Simulation summary

crystal  space group  system  method  result
Cd2SeTe  P-4m2  antimony substitutional on selenium, with 25% antimony  PBEsol  lattice parameter a 4.518 angstrom; length of lattice vector c 6.236 angstrom; mean dopant–neighbour distance over the 4 closest atoms 2.742 angstrom; ΔV_atom/V_atom 1.951 %
Sc4Y2O9  R3  neutral Y vacancy (7-fold site), 60-atom cell  HSE06  calculated largest energy gap near the Fermi level 3.758 eV; calculated occupied-unoccupied gap 0.000 eV; net spin magnetization integrated over the cell 3 μB; largest atomic spin magnetic moment 0.728 μB